Simulation summary

| compound | symmetry | case | method | remark | result |
|---|---|---|---|---|---|
| CoIn<sub>2</sub>Ni | P4/mmm | - | PBE | - | volume per atom 15.6 Å3/atom |
| ReSeTe | - | ultrathin sheet | PBEsol | doubtful | workfunction 4.18 eV |
| Zn2SSe | P3m1 | - | GLLB-SC | - | calculated smallest direct gap 2.579 eV |
| RuCoNi<sub>2</sub>Si<sub>8</sub> | Cm | +3% uniaxial strain along [100] | r²SCAN | - | N(E) within ~0.4 eV of E<sub>F</sub> 0.263 states/eV per atom |
| Bi<sub>2</sub>FeAlS<sub>6</sub> | R3 | - | PBEsol | - | volume per atom 21.0 Å3/atom |
| B<sub>2</sub>NP | P-6m2 | - | LDA | - | volume per atom 11.6 Å3/atom |
| PtAgCuAl | Pmmm | -0.8% uniaxial strain along [010] | EAM (force field) | doubtful: it relaxed to a cell whose proportions differ from the given one's by over 8% | volume per atom 14.6 Å3/atom |
| CdSnO<sub>2</sub> | P4mm | at 0.5 GPa | r2SCAN+D3(BJ) | - | volume change -1.441 % |